Calculated properties

[PBEsol+D3(BJ)] Bi2O2Te (I4/mmm), (101) surface, 11.4 Å film: E_vac − E_CBM = 3.26 eV
[LDA] rhombohedral GeSb2SeTe3 (R3m, #160), freestanding sheet, 1 layer: cleavage energy = 0.31 J m-2
[PBEsol] monoclinic NbYO4 (P2/c, #13), (001) surface, 10.5 Å film: IP = 7.22 eV
[PBEsol] trigonal Ta2ZrC3 (P-3m1, #164), (10-10) surface, 11.0 Å film: work function φ = 4.45 eV